With r2SCAN, we obtain for HfO2 in the tetragonal P42/nmc structure with Sr replacing 6.25% of the cations, charge-balanced by vacancies on 3.12% of the O sites (coherent with the (111) plane of the polar phase at +2% biaxial strain, in its own most stable orientation, one SQS supercell (Hf30Sr2O62)) (remark: the same calculation in r2SCAN+rVV10 missed its lab check; the polar phase is strongly distorted; the tetragonal cell is distorted, and is tetragonal only on average) an energy relative to the polar orthorhombic Pca2_1 film of -13.0 meV per formula unit. With ωB97X-D3(BJ), we obtain for the gas-phase In(CH3)Cl2···Al(CH3)3 adduct formed prior to ligand exchange to In(CH3)2Cl and Al(CH3)2Cl (spin-zero state) an In-Cl bond length (bond that breaks during the reaction) of 2.32 Å, an In–Cl Mayer BO (bond cleaved in the reaction) of 0.99, an Al-C bond length (bond that breaks during the reaction) of 2.20 Å, an Al–C Mayer BO (bond cleaved in the reaction) of 0.55, a separation of the indium and carbon atoms between which the reaction forms a bond of 2.28 Å and a Mayer bond index of the In-C bond that the reaction creates of 0.58. Calculations on Mo on C's site in C (Fd-3m) (charge +1, spin 1/2, about C2v symmetry, nucleus: C with 4 C at 1.52 to 1.55 Å, 3.91 Å from the atom with the most spin, mean of 4 alike) with PBEsol on HSE06 geometries yield a ¹³C Fermi contact term a of 2.50 MHz, a ¹³C anisotropic hyperfine parameter b (A∥ = a + 2b) of 0.65 MHz and a Voronoi spin population of the atom of 0.003 electrons. With DLPNO-CCSD(T)/CBS//B3LYP-D4 plus ωB97M-V/SMD solvation, we obtain for the aqueous cleavage of the Si-H bond of SiH2(NH2)-H (a cluster model of hydrogen-rich nitride or polysilazane) by F⁻ (3 additional explicit water molecules, 1 M etchant, associative mechanism) (remark: this method missed its lab check) a Gibbs free energy of the third intermediate (adduct) relative to the separated reactants at 25 °C of 32.5 kJ/mol, a Gibbs free energy of the fourth transition state (Si-H bond cleavage) relative to the separated reactants at 25 °C of 74.9 kJ/mol, a Gibbs free energy of INT4 relative to the separated reactants (bond broken, new group on the centre) at 25 °C of 43.0 kJ/mol, a G_rel of the fifth TS (2 H transfers) at 25 °C, referenced to the free reactants of 53.2 kJ/mol and a G_rel of the product complex (25 °C, reference: infinitely separated reactants) of -55.3 kJ/mol. Calculations on interstitial H near the interface of HfO2 on Ge(001) (7.0 Å into the Ge from interface 1, the upper (001) face of Ge against HfO2, bonded to 2 Ge at charge +1, bonded to 1 Ge at charge -1) with HSE06 (remark: one site in one model) yield a M_tot (spin) for charge state +1 of 0.00 Bohr magnetons, a nearest-neighbour distance of the H atom (H–Ge), q = +1 of 1.655 Å and a net atomic charge on the H atom from IAO population analysis, charge state +1 of -0.10 e. Calculations on the cleavage of HCO* into CO* and H* on the Al/Cu-terminated (101) surface of θ-phase CuAl2 with optB88-vdW//rev-vdW-DF2 (remark: the same calculation in rev-vdW-DF2 missed its lab check; the surface itself rearranges) yield an activation energy from the adsorbed reactant of 1.19 eV. Calculations on the band of the rock of CH3 bonded to Si (mixed with the antisymmetric Si-C stretch of CH3 bonded to Si; the 3rd highest in wavenumber of 3 such; 2 modes per cell) at the reacting site after the step SiMe3(NMe2) → SiMe3* + NMe2* on bare Ge(100), with buckled dimers (p(2×2)) (1.3 nm² cell) with PBEsol (remark: not checked against measurements; the product may have lower forms) yield an IR intensity per cell with the field normal to the surface of 0.1 km/mol. Calculations on the gas-phase dissociation AsCl2(OiPr)⁻ → AsCl2 + OiPr⁻ with ωB97M-V//ωB97X-D3(BJ) (remark: not checked against measurements) yield a D(0 K) of 2.86 eV. Calculations on the gas-phase ligand exchange TaH2Br3 + SiH4 → TaH3Br2 + SiH3Br with PBE0-D3(BJ)//ωB97X-D3(BJ) (remark: not checked against measurements) yield a reaction enthalpy ΔH_r (298 K) of 72.3 kJ/mol. Calculations on Li migration by the vacancy mechanism in Mo3Al (Pm-3n) (on Mo's site, paired with a vacancy of Mo) with r2SCAN (remark: not checked against measurements; an upper bound; activation energies built on it missed their lab check) yield a migration barrier E_m (∥ [010]) of 3.41 eV, an upper limit on the migration energy for diffusion in all three dimensions of 3.58 eV and a highest transition-state energy among the impurity hops, referenced to the ground-state impurity–vacancy complex of 1.74 eV. Calculations on a free-standing Hf0.5Zr0.5O2 slab (parent phase: monoclinic P21/c, orientation: (001), cation layers: 6) (Hf and Zr in alternate planes, 2×1 cell, bare, doped with 2 N for O and 1 O vacancy per 53 Å² cell, dopants in the middle layers) with PBEsol on r²SCAN+rVV10 geometries (remark: not checked against measurements; the doped film is only metastable; its sign can depend on which middle layer the dopants took) yield a doping-induced change in the vacuum-level step (face with the higher undoped vacuum level minus face with the lower) of 0.28 eV. With optB88-vdW//rev-vdW-DF2, we obtain for the reaction Ru(acac)2(CO)2* → Ru(acac)2(CO)* + CO* on Ru(0001) precovered with 4.4 C2H5 per nm² (1.59 nm² cell, acac: acetylacetonate) (remark: the same calculation in rev-vdW-DF2 missed its lab check on clean surfaces' barriers; the layer rearranges into a higher form than its reference, and a lower one may exist; the search may have missed a lower arrangement of the layer) an activation energy from the adsorbed reactant of 0.36 eV and a coverage-induced shift of the transition-state energy from its clean-surface value, both relative to the gas phase of 1.36 eV. Calculations on a Cl atom (bonded to Al, and to Hf of the surface) of intact adsorbed AlCl3 on fluorinated monoclinic HfO2(-111), with 18.3 F per nm² (coverage 0.76 per nm²) with PBEsol ΔSCF on r²SCAN+rVV10 geometries (remark: its lab check passed, but had no case like this; the surface is metastable, as it has a lower form; a bond of the surface opens) yield an E_B(Cl 2p3/2) (adsorbate-free surface E_vac = 0, calibrated to one experimental line) of 206.51 eV. With LAK on r²SCAN geometries, we obtain for N-site-doped AlN (P63mc, [S]/([S]+[N]) = 6.25%, N_S = 3.0×10²¹ cm⁻³) (neutral dopants arranged periodically, fixed undoped r2SCAN cell, without spin-orbit interaction) (remark: not checked against measurements) a doping-induced shift of the lowest level of the split conduction band edge (minority spin) of -0.467 eV, a minority-spin spectral weight of the lowest CBM sublevel of 51 %, a ΔE on doping, 2nd-lowest split CBM level (minority spin) of 0.598 eV and a spectral weight of the second-lowest minority-spin level derived from the conduction-band edge of 37 %. Calculations on an extra Ir atom in amorphous Zr2Al2O7 (charge +2, Fermi level at mid-gap, mean over cells' lowest sites) with DD-PBE0 on r²SCAN geometries (remark: not checked against measurements; a learned potential made the glass) yield a dissolution energy with respect to a free Ir atom of -3.51 eV. With PBEsol, we obtain for the step along [-111] on the (211) surface of W (Im-3m) (unreconstructed, one layer high, from the vicinal (312) surface with terraces 6.7 Å wide) a drop in ledge energy per repeat length on geometry optimization of -73 meV, a total coordination deficit per step period relative to the terraces (r_cut = 3.28 Å) of 0.00, a step-edge repeat length of 2.73 Å and a height difference between adjacent terraces of 1.29 Å. Calculations on the reaction Ti(CH3COO)3* + CH3COOH(g) → Ti(CH3COO)4* + H* (on O) at a top Ti atom (originally bonded to 5 O) on bare anatase TiO2(101) (1.55 nm² cell) with rev-vdW-DF2//r²SCAN+rVV10 (remark: not checked against measurements; a state may be metastable; the last uptake includes an O atom's return to its site) yield a reaction energy ΔE for taking up the ligand of -1.02 eV. Calculations on gaseous RhFCl (name: chlorofluororhodium) with binary-encounter-Bethe (BEB) theory on G0W0 levels//ωB97X-D3(BJ) (remark: not checked against measurements) yield a peak value of the total electron ionisation cross-section Q_ion of 9.90 Å² and an electron energy at which the ionization cross section peaks of 84 eV. Calculations on 4% biaxially tensile-strained free-standing ML 2H-WSe2 containing one Ta_W defect with HSE06 (remark: such values missed their lab check) yield an E(0/+) - E_VBM of -0.22 eV, an E_CBM - E(0/+) of 1.71 eV, an ε(+1/0) − E_vac of -5.81 eV, an E(-/0) - E_VBM of 0.55 eV, an E_CBM - E(-/0) of 0.93 eV and an ε(0/-1) − E_vac of -5.04 eV. Calculations on subsurface interstitial P under the Mo(110) surface (1.8 P atoms/nm², most stable site up to 2.15 Å deep) with rev-vdW-DF2 (remark: this method missed its lab check on pure metals; metastable, as a structure with a displaced host atom lies over 1 eV lower) yield a P absorption energy E_abs referenced to gas-phase PH3 − 3/2 H2 (negative values are exothermic) of 4.02 eV and an energy relative to the P adatom of 6.48 eV. With HSE06 on r²SCAN geometries, we obtain for a Ga atom (bonded to 6 O at 1.92 to 2.18 Å) in Ga2O3 (amorphous) (sample 8, generated by quenching, no defect introduced) (remark: such values missed their lab check; a learned potential made the glass) a C_Q (e²qQ/h) of ⁷¹Ga of 22.6 MHz. Calculations on the point defect V_Sc in C-type Sc2O3 (6-fold O-coordinated Sc site, mean distance 2.12 Å, total magnetic moment 0 μB for q = -1 and 1 μB for q = -2, metastable configuration for q = -2) with HSE06 (remark: one charge is never the lowest (negative U)) yield a mass-weighted structural difference ΔQ = (Σ m_i ΔR_i²)^½ between charge states -1 and -2 of 5.25 amu^½ Å and a maximum displacement of any atom between the q = -1 and q = -2 geometries of 0.80 Å. With a mean-field microkinetic model on optB88-vdW//rev-vdW-DF2 (worse than guessing on published processes), we obtain for the Cp2Ni/O2 thermal ALD process for Ni on a Ni(111) surface (doses: 10 Pa for 2 s then 100 Pa for 10 s, with 5 s purges) (remark: this model missed its lab check; the growth of metal is probably false, as such processes give oxides; the model has no sink for the precursor's carbon, so any that stays limits growth; saturation is unsure, as dense layers rebuild the surface; no growth of Ni, with solid C favoured; that may be false, as this functional puts deposition too far uphill; a gap in growth may be false, as a full layer can jam in the model) a net number of Ni atoms deposited per unit area per cycle at 200 °C of 0.00 atoms/nm². With r2SCAN, we obtain for an O atom (neighbours In at 2.06 Å (which has 5 O), In at 2.07 Å (5 O), In at 2.08 Å (6 O); 2.41 Å from the defect) at an O vacancy (charge +2; the missing O was bonded to 4 In; nearest metals In at 2.4 Å, In at 2.4 Å, In at 2.6 Å, In at 2.7 Å and Ga at 3.3 Å) in amorphous In-Ga-Zn oxide (In:Ga:Zn = 3:2:1) (remark: not checked against measurements; a learned potential made the glass; includes a lasting rearrangement of the glass; without the cell's charged background, about 0.2 eV higher per unit of positive charge; with the core hole its sign may differ) an O 1s BE shift (initial state only) vs. mean O BE of the defect-free film of -0.13 eV and an O 1s binding energy shift in the initial-state approximation, relative to the same atom without the defect of -0.24 eV.